First-principles data

hydroxylated (-111) surface of monoclinic HfO2 with 2.3 terminal and 2.3 bridging OH groups per nm², surface O atom (bonded to 2 H and Hf; donating an H bond to O; 0.4 Å above the adsorbate-free surface's top heavy atom) beside reacted acetic acid (split into C2H3O2 (on Hf) and H (on O)), surface coverage 0.76 nm⁻²
functional: r2SCAN on r2SCAN+rVV10 geometries
remark: other products may be lower
ground-state q_Bader(O): -1.33 e
Q_Bader of O (final state, incl. core-hole charge): -0.98 e

(101) surface of α-cristobalite SiO2 with a single-silanol density of 4.9 nm⁻², O atom (in C6H15HfO3; bonded to H and Hf; accepting an H bond from O) of the adsorbed product of the step O-Hf(OiPr)3* + H2O → O-Hf(OH)(OiPr)2* + iPrOH (earlier: Hf(OiPr)4 monomer binds at O-H and loses OiPr as iPrOH), surface coverage 0.61 nm⁻²
functional: r2SCAN on r2SCAN+rVV10 geometries
remark: the product may have lower forms
ground-state q_Bader(O): -1.30 e
Q_Bader of O (final state, incl. core-hole charge): -0.84 e
Bader electron gain ΔN of the adsorbate in response to core ionization (overestimates the transferred charge): 0.15